CsNaO$_{3}$Sn$_{2}$ (space group No. 5) by r²SCAN => mean distance from the Na site to its 6 nearest neighbours 2.655 Å
CrMo$_{2}$Na$_{3}$O$_{6}$ (space group No. 12) by GGA-PBEsol (remark: not the ground state) => mean distance from the Na site to its 6 nearest neighbours 2.303 Å
RbNaSb2S4 (space group C2) by r²SCAN => mean distance from the Na site to its 6 nearest neighbours 3.183 Å
HgNa$_{2}$Te$_{2}$ (space group No. 11) by GGA-PBEsol => mean distance from the Na site to its 6 nearest neighbours 3.168 Å
NaLa2RuO6 (space group C2/m) by HSE (remark: not the ground state) => mean distance from the Na site to its 6 nearest neighbours 2.274 Å
BiLaNa$_{2}$Te$_{4}$ (space group No. 10) by r²SCAN => mean distance from the Na site to its 6 nearest neighbours 3.280 Å
AlNaS$_{2}$ (space group No. 15) by r²SCAN => mean distance from the Na site to its 6 nearest neighbours 2.980 Å
Na4AuBr2Cl (space group P2/m) by r²SCAN => mean distance from the Na site to its 6 nearest neighbours 2.941 Å
alpha-sodium azide by r²SCAN => mean distance from the Na site to its 6 nearest neighbours 2.478 Å